r2SCAN run on (001) Li3HTeO5 surface (P-1) finished: surface energy σ = 0.6 J m⁻²
r2SCAN+rVV10 run on (10-1) Mg10Bi2Te7 surface (C2) finished: surface energy σ = 0.5 J m⁻²
r2SCAN run on (001) RuCo8BaSi4 surface (I4/mcm) finished: surface energy σ = 1.7 J m⁻²
r2SCAN run on (201) germanium-III surface (remark: may be polar) finished: surface energy σ = 0.9 J m⁻²; vs measured: Ge (Fd-3m): surface energy 1.06 J/m² ({111} implied)
r2SCAN run on LaNb2O6 (Pnma), (301) surface finished: surface energy σ = 1.1 J m⁻²
r2SCAN run on Ba2NiIrO6 (R-3m), (0001) surface finished: surface energy σ = 0.9 J m⁻²
r2SCAN run on (01-12) Al2GaScO6 surface (R3) finished: surface energy σ = 1.6 J m⁻²
r2SCAN run on (110) VPaBa2O6 surface (Fm-3m) (remark: may be polar) finished: surface energy σ = 1.0 J m⁻²
r2SCAN+rVV10 run on (01-12) Ge6As2Te9 surface (R3m) finished: surface energy σ = 0.3 J m⁻²
r2SCAN+rVV10 run on (302) beryllium bromide surface (Pbcm) finished: surface energy σ = 0.2 J m⁻²
r2SCAN run on (20-21) ScSiCN surface (P63mc) (remark: may be polar) finished: surface energy σ = 2.2 J m⁻²
r2SCAN run on (10-10) CrNaTe2 surface (P63/mmc) finished: surface energy σ = 0.5 J m⁻²
r2SCAN+rVV10 run on CoBr2 (Pna21), (011) surface (remark: may be polar) finished: surface energy σ = 0.4 J m⁻²
r2SCAN run on (01-12) FeMnGe surface (P-3m1) finished: surface energy σ = 1.3 J m⁻²
r2SCAN run on (011) CoTa3B3 surface (Cmcm) finished: surface energy σ = 3.8 J m⁻²
r2SCAN run on (001) MgYbLi2S3 surface (Pnma) finished: surface energy σ = 0.6 J m⁻²
r2SCAN run on (001) TcAs4 surface (Cc) (remark: may be polar) finished: surface energy σ = 0.7 J m⁻²
r2SCAN run on Ge3N4 (I-43d), (310) surface finished: surface energy σ = 2.3 J m⁻²
r2SCAN+rVV10 run on NbVSe6 (Pm), (100) surface finished: surface energy σ = 0.2 J m⁻²
r2SCAN run on (001) Ir18Sr4Ba2Na3K3Ge18 surface (Cmm2) finished: surface energy σ = 0.1 J m⁻²
r2SCAN run on (02-21) barium iodate surface (P-3) finished: surface energy σ = 0.3 J m⁻²
r2SCAN run on (011) K3AsTeS3 surface (Pnma) finished: surface energy σ = 0.2 J m⁻²
r2SCAN+rVV10 run on (015) Sn2ZnSb2 surface (Imma) finished: surface energy σ = 0.6 J m⁻²
PBEsol run on (010) InBa surface (Cmcm) finished: surface energy σ = 0.3 J m⁻²
r2SCAN run on ScTi3Mn4 (Im-3m), (310) surface finished: surface energy σ = 1.6 J m⁻²
r2SCAN+D4 run on Nb2WO5I6 (C2), (20-1) surface finished: surface energy σ = 0.2 J m⁻²
r2SCAN run on Ti4CrMnInAl (P4/mmm), (001) surface finished: surface energy σ = 1.6 J m⁻²
r2SCAN+rVV10 run on (21-30) In13P11S3 surface (P3) (remark: may be polar) finished: surface energy σ = 0.8 J m⁻²
r2SCAN run on Mg2SiO4 (I4/mmm), (103) surface finished: surface energy σ = 0.3 J m⁻²
r2SCAN run on GeNbO4 (I41md), (301) surface finished: surface energy σ = 0.6 J m⁻²
r2SCAN run on (110) ZnFe4V2Si surface (P4/mmm) finished: surface energy σ = 2.5 J m⁻²
r2SCAN+rVV10 run on (10-11) AlScZn2Se5 surface (R3m) finished: surface energy σ = 0.4 J m⁻²